Simulation summary

Compound	Space group	experiment	Method	Remark	Computed energy gap [eV]
hexagonal praseodymium(III) oxide	-	band gap 3.8 eV (hexagonal)	hybrid DFT (HSE06)	4f levels left out	5.20
C3 Cr2 Ta2	R-3m	-	DFT (PBEsol)	-	0.00
Gd5 Mo2 O12	C2/m	-	DFT (r2SCAN)	-	0.39
inverse spinel magnesium indium oxide	Imma	-	DD-RSH-CAM with spin-orbit coupling	-	4.28